Computed values

B2GP-PLYP-D3(BJ)//ωB97X-D3(BJ) gives the gas-phase dissociation VEtCl3 → VCl3 + C2H5 (remark: not checked against measurements; spin-contaminated) a bond dissociation energy at 0 K of 1.67 eV.

r2SCAN predicts that interstitial O in monoclinic HfO2 [P21/c] (net spin 1 μB at charge -1 and 0 μB at charge -2) (remark: one charge is never the lowest (negative U); the host also self-traps holes; from an extrapolated curve; such barriers missed their lab check, and real ones can be far lower) has a classical capture barrier from the configuration-coordinate curves (hole capture at charge -2) of 0.00 eV and a Marcus capture barrier (hole capture at charge -2) of 0.00 eV.